Computed values

Within PBEsol, the Σ77 (645)[11-2] symmetric tilt grain boundary in diamond-cubic Si (remark: not checked against measurements; may depend on the cell's size) is found to have a GB energy of 0.714 J m⁻². Within transition-state theory on rev-vdW-DF2, a single C adatom on bare β-Mo2N(001) (remark: the same calculation in r2SCAN+rVV10 missed its lab check on barriers) is found to have a k_hop per path along the easiest direction (T = 25 °C) of 7.5e-31 s⁻¹, a k_hop per path along the easiest direction (T = 100 °C) of 3.5e-22 s⁻¹, a k_hop per path along the easiest direction (T = 250 °C) of 2.7e-12 s⁻¹ and a k_hop per path along the easiest direction (T = 400 °C) of 8.3e-07 s⁻¹.